DFT results

formula	case	method	average bond length for the stretching mode [angstrom]
α-cristobalite SiO2(101) with a single-silanol density of 4.9 nm⁻²	band of the Si-O stretch of O bonded to Hf and Si (mixed with the bend of OH bonded to Hf and Si; Hf-O stretch of O bonded to Hf and Si; one mode per cell) at the reacting site before the step O-HfCl(OH)2* + H2O → O-Hf(OH)3* + HCl (earlier: HfCl4 binds at O-H and loses Cl as HCl, then H2O replaces the grafted group's Cl with OH, releasing HCl (twice)), cell covering 1.6 square nanometres	PBEsol	1.627